Computed values

1. IrCoLa (space group Imma), at 5 GPa: r2SCAN computed electronic band gap 0.00 eV